Simulation summary

Q: What does r2SCAN meta-GGA give for intermetallic VCo$_2$Cu (space group Fm$\bar{3}$m)?
A: The DOS at the Fermi level is 0.57 per eV per atom.

Q: What does r2SCAN meta-GGA give for strontium palladium platinum nitride (Sr$_6$Pd$_2$PtN) (space group P2$_1$/c)?
A: The DOS at the Fermi level is 0.62 per eV per atom.

Q: What does r2SCAN meta-GGA give for intermetallic MnRh$_3$ (space group Cmmm)?
A: The DOS at the Fermi level is 1.03 per eV per atom.

Q: What does r2SCAN meta-GGA give for HoAg2In (space group Fm-3m)?
A: The DOS at the Fermi level is 0.33 per eV per atom.

Task: estimate the r²SCAN+rVV10 result for mercury indium selenide (Hg$_2$InSe) (space group C2/m).
Answer: DOS at the Fermi level 0.012 per eV per atom

Q: What does r2SCAN meta-GGA give for CoPd12Sn3 (space group P4/mmm)?
A: The DOS at the Fermi level is 0.46 per eV per atom.

Q: What does r2SCAN meta-GGA give for intermetallic Sc$_2$TiGa$_9$ (space group P4/mmm)?
A: The DOS at the Fermi level is 0.40 per eV per atom.

Task: estimate the r2SCAN meta-GGA result for TiNbPdAl (space group P4mm).
Answer: DOS at the Fermi level 0.40 per eV per atom